Computed values

Q: What does r²SCAN+rVV10 give for an N atom (in NH2; bonded to 2 H, and to 2 Cu of the surface; one of 2 alike) of the adsorbed product of the step N2H4 → NH2* + NH2* (N2H4 dissociates at its N-N bond) on clean Cu(110) (surface coverage 0.93 nm⁻²) (remark: the product may have lower forms)?
A: The d_N-H is 1.01 angstrom, the shortest N–Cu bond length to the surface is 1.93 angstrom, the d_max(N–Cu) to the surface is 1.94 angstrom and the perpendicular height above the outermost heavy atom of the adsorbate-free substrate is 1.5 angstrom.